Computed values

## monoclinic Sr4Cu2O7 [C2/m, #12], temperature: 600
HSE06 hybrid DFT results
lattice thermal conductivity along c at 600 K by the Boltzmann equation in HSE06: 1.57 W/(m K)

## rhombohedral lanthanum aluminate [R-3c, #167], temperature: 600
HSE06 hybrid DFT results
lattice thermal conductivity along c at 600 K by the Boltzmann equation in HSE06: 5.81 W/(m K)

## YVO4 [I41/amd], temperature: 600
HSE06 hybrid DFT results
lattice thermal conductivity along c at 600 K by the Boltzmann equation in HSE06: 5.81 W/(m K)

## monoclinic Ba3Al2ThO8 [P21, #4], temperature: 600
HSE06 hybrid DFT results
lattice thermal conductivity along c at 600 K by the Boltzmann equation in HSE06: 0.98 W/(m K)